Task: estimate the r2SCAN on r2SCAN+rVV10 geometries result for a free-standing (111) film of 5 cation layers cut from monoclinic (P21/c) Hf0.5Zr0.5O2 (Hf and Zr in alternate planes, 2×1 cell, bare) (remark: not checked against measurements).
Answer: surface formation energy (mean of both faces) 1.41 J m⁻², ΔE_tot w.r.t. the bulk P21/c phase 431.2 meV per cation and size of the vacuum-level shift from one face to the other 0.01 eV

Task: estimate the LDA on r2SCAN+rVV10 geometries result for a freestanding (001)-oriented tetragonal ZrO2 (P42/nmc) thin film with a thickness of 6 cation layers (top and bottom surfaces each with 2 O swapped for as many NH per 26 Å², Miller indices of the 3.6 × 3.6 × 5.2 Å cell) (remark: not checked against measurements).
Answer: surface formation energy (mean of both faces, relative to the crystal and free NH3 and H2O at 0 K) 2.90 J m⁻², E_form referenced to monoclinic P21/c bulk and free molecular NH3 and H2O at 0 K 835.1 meV per cation, energy of the uncleaved crystal above the bulk monoclinic phase (space group P21/c) 54.7 meV per cation and energy per O-to-NH exchange on the clean film by reaction with NH3 and loss of H2O (products minus reactants) 0.999 eV

Task: estimate the HSE06 on r2SCAN+rVV10 geometries result for a free-standing (110) slab of monoclinic (P21/c) HfO2 with 8 cation layers (in-plane lattice constants optimized, areas taken before relaxation, unpassivated) (remark: not checked against measurements).
Answer: surface formation energy (mean of both faces) 1.47 J m⁻², ΔE_tot w.r.t. the bulk P21/c phase 435.0 meV per cation and size of the vacuum-level shift from one face to the other 0.01 eV